Computed values

Crystal & Space group & Case & Functional & Result & experimental value \\
\hline
orthorhombic IrPtO4 & No. 65 & (010) slab, t_film = 6.5 Å & DFT-PBE & E_vac − E_F 6.37 eV & - \\
rhombohedral ordered W0.25Mo0.75 & No. 166 & (0001) slab, t_film = 3.7 Å & EAM (force field) & surface formation energy 2.86 J m-2 & - \\
zinc-blende GaP & No. 216 & (110) slab, t_film = 5.8 Å & PBEsol+D3(BJ) & electron affinity 5.07 eV & electron affinity 3.45 eV (single crystal, (110) face, cleaved surface, approximate preliminary value, photoemission) \\
sphalerite ZnSe & - & (110) slab, t_film = 10.1 Å & AM05 & VBM depth below vacuum 5.77 eV & ionisation energy 6.82 eV ((110) face, photothreshold) \\